compound; symmetry; case; theory; remark; result; experimental value
AgAsO3; R-3; -; GGA-PBEsol; -; "a 4.920 Å; c-axis length 17.00 Å; crystal density 6.455 g/cm³; mean nearest-neighbor separation 1.948 Å; shortest interatomic contact 1.847 Å"; -
BaPd2Sb2(1 0 0); P4/nmm; film thickness 9.4 Å; HSE12s; -; mean density of states in a window of roughly ±0.2 eV centred on EF 0.420 states/eV per atom; -
diyttrium carbide; -; (11-20) film, thickness t ≈ 7 Å; GGA-PBEsol; -; electron work function 2.79 eV; -
KAg2PSe4(1 0 0); I-42m; film thickness 6.8 Å; HSE06 hybrid DFT; -; ionisation energy 5.30 eV; -
Ge15SbSi32; P3m1; -; HSE06 hybrid DFT; -; "calculated maximum bandgap in the neighbourhood of the Fermi energy 0.727 eV; calculated HOMO-LUMO gap 0.000 eV"; -
CuPbF6; P-1; Au atom occupying a Cu lattice site, on 1 of 4 sublattice sites; GGA-PBEsol; doubtful: the run may have ended in a false, metastable or unconverged electronic or spin state; net spin magnetization integrated over the cell 2.074 Bohr magnetons; -
Sn2Si5Ge7; I-4m2; -; HSE06 hybrid DFT; -; "calculated maximum bandgap in the neighbourhood of the Fermi energy 0.677 eV; calculated HOMO-LUMO gap 0.677 eV"; -
Cu2TeSe3; Cc; -; r2SCAN meta-GGA; -; "a 6.773 Å; unit-cell edge length b 11.56 Å; c-axis length 7.582 Å"; -
Sn8Ge7Si; P1; Al atom occupying a Sn lattice site (site 3 of 8), on 1 of 16 sublattice sites; vdW-DF-cx; -; mean density of states in a window of roughly ±0.4 eV centred on EF 0.146 states/eV per atom; -
K2Mo3As3; P-6m2; Ta atom occupying a Mo lattice site (site 2 of 2), on 1 of 12 sublattice sites; r2SCAN meta-GGA; -; mean density of states in a window of roughly ±0.4 eV centred on EF 0.450 states/eV per atom; -
zinc aluminate spinel; -; Cr atom occupying an Al lattice site, on 1 of 8 sublattice sites; HSE06 hybrid DFT; -; "calculated maximum bandgap in the neighbourhood of the Fermi energy 5.258 eV; calculated HOMO-LUMO gap 5.258 eV; net spin magnetization integrated over the cell 3 Bohr magnetons; maximum local spin moment 2.610 Bohr magnetons"; -
Ca2VO4; Pbam; (010) surface, 4.6 Å film; HSEsol; -; ionisation energy 4.22 eV; -
Hf2IrAl3; R-3m; neutral vacancy on the Ir sublattice, cell size N_atoms = 24; DFT-LDA; -; mean density of states in a window of roughly ±0.4 eV centred on EF 0.723 states/eV per atom; -
AmSb; R-3m; Ga substituting for Sb, 1 in 14; r2SCAN meta-GGA; doubtful; mean density of states in a window of roughly ±0.4 eV centred on EF 1.891 states/eV per atom; -
Pt2PdTe4Se2; Cm; -; r2SCAN+D3(BJ); -; "avg. distance from Te to its 3 NNs 2.672 Å; avg. distance from Se to its 3 NNs 2.593 Å"; -
Cd3Zn2Se2Te3(11-20); R3m; film thickness 8.7 Å; BEEF-vdW; -; E_vac − E_CBM 4.23 eV; -
YB4; P4/mbm; S substituting for B (site 2 of 3), 6.25% S; SCAN; -; mean density of states in a window of roughly ±0.4 eV centred on EF 0.155 states/eV per atom; -
Al8P7As; Pm; neutral H interstitial, relative to the pure elements, supercell of 32 atoms; PET-OMAD-S (machine-learned potential); -; formation energy E_f 1.05 eV; -
SnPtSe4; P-3m1; neutral Se-on-Pt antisite defect, cell size N_atoms = 24; rev-vdW-DF2; -; "mean outward relaxation of the nearest neighbours around the defect 0.150 Å; greatest distance moved by any host atom 0.152 Å"; -
Mn2SnF6(11-20); P-31m; film thickness 11.1 Å; r2SCAN meta-GGA; -; maximum local spin moment 4.386 Bohr magnetons; -
InGa3N2As2; Cmm2; neutral vacancy on the Ga sublattice (site 2 of 2), cell size N_atoms = 32; HSE06 hybrid DFT; -; mean density of states in a window of roughly ±0.4 eV centred on EF 0.153 states/eV per atom; -
BaLaAgS3(0 1 0); P2_1/m; film thickness 4.2 Å; GGA-PBEsol; -; ionisation energy 4.29 eV; -
Pd2Au2AgCu2; C2/m; -; BEEF-vdW; -; mean density of states in a window of roughly ±0.2 eV centred on EF 0.301 states/eV per atom; -
Pb3Sn3SSe5; P3m1; neutral Sn vacancy (site 2 of 3), 36-atom cell, from the pure elements; HSE06 hybrid DFT; doubtful: it includes the strain energy of another functional's geometry; formation energy E_f 1.02 eV; -
Hf2Ti2BiSb(1 0 0); I4mm; film thickness 7.9 Å; r2SCAN meta-GGA; -; surface energy per unit area 1.57 J m-2; -
Fe2AlGe; Pm-3m; neutral Al-on-Ge antisite (site 2 of 2), 32-atom cell; r2SCAN meta-GGA; -; "mean density of states in a window of roughly ±0.4 eV centred on EF 0.616 states/eV per atom; electron spin polarization in an energy window around EF -38.37 %; net spin magnetization integrated over the cell 3.94 Bohr magnetons; maximum local spin moment 1.034 Bohr magnetons"; -
CaY2Ag6; P6/mmm; neutral H interstitial, 27-atom cell; HSE06 hybrid DFT; -; mean density of states in a window of roughly ±0.4 eV centred on EF 0.466 states/eV per atom; -
tin sesquisulfide; -; neutral vacancy on the S sublattice (4-fold site) in a sheet, cell size N_atoms = 30; PBEsol+D3(BJ); -; "calculated maximum bandgap in the neighbourhood of the Fermi energy 0.605 eV; calculated HOMO-LUMO gap 0.605 eV"; -
HfZrS2Te2; -; neutral Zr vacancy in a sheet, 36-atom cell; r2SCAN meta-GGA; -; "thickness between the outermost atoms 3.975 Å; mean outward relaxation of the nearest neighbours around the defect 0.008 Å; greatest distance moved by any host atom 0.330 Å"; -
ramsdellite-type titanium dioxide; -; P atom occupying an O lattice site (site 1 of 2), on 1 of 16 sublattice sites; r2SCAN-L; -; "calculated maximum bandgap in the neighbourhood of the Fermi energy 0.305 eV; calculated HOMO-LUMO gap 0.126 eV"; undoped TiO2 (phase not stated): band gap 3.1 eV (298 K)
FrInO2; I-42d; neutral vacancy on the Fr sublattice, relative to the pure elements, supercell of 32 atoms; GGA-PBEsol; -; formation energy E_f 3.51 eV; -
AuInTe2; P2_1; -; GGA-PBEsol; doubtful: the gap is so narrow that the bands may be inverted; directionally averaged hole effective mass (harmonic mean) 0.351 m_0; -